{"compound": "pristine (111) facet of Ni", "system": "ordered monolayer of the carboxylic acid C13H26O2 (R-COOH → RCOO* + ½ H2, R = dodecyl), 2-molecule cell, 5.5 molecules/nm²", "method": "rev-vdW-DF2", "remark": "not checked against measurements", "ΔE_rxn per molecule (vs uncoated surface + gas, negative if favourable) [eV]": -1.75, "reaction energy per unit area relative to the uncoated surface and gas-phase molecules (negative = favorable) [eV/nm²]": -9.6, "surface work function prior to functionalisation [eV]": 5.37}
{"compound": "pristine (111) facet of Ag", "system": "ordered monolayer of the thiol C11H24OS (R-SH → RS* + ½ H2, R = 11-hydroxyundecyl), 1-molecule cell, 4.63 molecules/nm²", "method": "BEEF-vdW on rev-vdW-DF2 geometries", "remark": "not checked against measurements; without the metal adatoms that real thiolates bind", "ΔE_rxn per molecule (vs uncoated surface + gas, negative if favourable) [eV]": -1.05}
{"compound": "clean (110) facet of RuO2", "system": "ordered monolayer of the thiol C18H38S (R-SH → RS* + H*, R = octadecyl, H* on a surface anion), 2-molecule cell, 5.1 molecules/nm²", "method": "r²SCAN+rVV10 on rev-vdW-DF2 geometries", "remark": "not checked against measurements; r2SCAN+rVV10's magnetism here may be an artefact; without spin, though the layer may be magnetic", "ΔE_rxn per molecule (vs uncoated surface + gas, negative if favourable) [eV]": -3.34}
{"compound": "pristine (111) facet of Rh", "system": "ordered monolayer of the phosphonic acid C4H11O3P (R-PO(OH)2 → RPO3H* + ½ H2, R = butyl), 2-molecule cell, 4.6 molecules/nm²", "method": "optB88-vdW on rev-vdW-DF2 geometries", "remark": "not checked against measurements", "ΔE_rxn per molecule (vs uncoated surface + gas, negative if favourable) [eV]": -1.99}